DFT results

Pt in No. 225, (001) biaxial strain, ε = +1.6%
functional: MEAM (force field)
strain-induced change in total energy: 5.472 meV atom⁻¹
average of the two in-plane principal stresses (tension taken as positive): 3.482 GPa

Sr2CuCrF10 in No. 2
functional: PBE+U
formation energy per atom: -3.19 eV atom⁻¹